TaSi2 (space group P6_222, hexagonal), Fe substituting for Ta at the (0001) stacking fault, 1/6[2-1-10] translation across the fault plane by DFT (r2SCAN) -> iron Bader net charge at the nearest site to the fault plane 0.28 e, shortest interatomic distance from Fe at the site adjacent to the fault plane (closest site) 2.542 Å, QTAIM charge of Fe at a site remote from the fault 0.25 e, Fe nearest-neighbour distance far from the fault plane 2.53 Å, ΔV_rel at a site remote from the fault plane -5.5 Å3
single Fe atom on freestanding pristine monolayer GaS, in its adsorbed configuration by r²SCAN+rVV10 -> Bader effective charge of Fe, positive for electron loss 0.43 e, atomic moment of iron by Hirshfeld analysis 3.60 μB, total magnetization 4 μB, minimum Fe–S distance 2.52 Å